With PBEsol, we obtain for LiAg3O2 (space group Pn-3m) a ΔEf of -0.21 eV per atom. With SevenNet-l3i5 (machine-learned potential), we obtain for Rb2GeF2Cl4 (space group I4/mmm) a ΔEf of -1.87 eV per atom. Calculations on HfZrCN (space group P-6m2) with mBEEF (remark: doubtful: it includes the strain energy of another functional's geometry) yield a ΔEf of -1.30 eV per atom. Calculations on Cd2Ge2AsP3 (space group C2) with HSE06 yield a ΔEf of -0.16 eV per atom. Calculations on Ti3NbMoGe3 (space group P4mm) with SevenNet-l3i5 (machine-learned potential) (remark: doubtful: it relaxed to a cell whose proportions differ from the given one's by over 8%) yield a ΔEf of -0.31 eV per atom. With AM05, we obtain for Ti6PtAl (space group Pm-3) a ΔEf of -0.45 eV per atom. Calculations on RbKCa2Sb2 (space group P4mm) with LDA (remark: doubtful: it includes the strain energy of another functional's geometry) yield a ΔEf of -0.82 eV per atom. Calculations on FeRhSi2 (space group P4/mmm) with HSE06 yield a ΔEf of -0.36 eV per atom.